one K atom on free-standing monolayer GaSe with one Se vacancy in the upper face by rev-vdW-DF2 on r2SCAN+rVV10 geometries (remark: not checked against measurements; may not be converged) → energy barrier for penetration through the sheet from above, measured from the landing site 3.12 eV, through-sheet diffusion barrier from below, starting at the landing site 3.16 eV